Simulation summary

HSE06 run on bixbyite In2O3 (space group Ia-3), Sn on In's site next to W on In's site finished: binding energy (positive if they attract) (Fermi level at the host's own trapped hole's level) = -0.99 eV, binding energy (positive if they attract) (Fermi level at mid-gap) = -0.99 eV, binding energy (positive if they attract) (Fermi level at the conduction band's bottom) = -0.51 eV, binding energy (positive if they attract) (between neutral defects) = -0.51 eV
PBE0 run on monoclinic ZrO2 (space group P21/c), La on Zr's site next to interstitial F (remark: F_i can rearrange into a lower defect) finished: binding energy (positive if they attract) (La_Zr(-1) + F_i(-1) → La_Zr–F_i(-2)) = 0.50 eV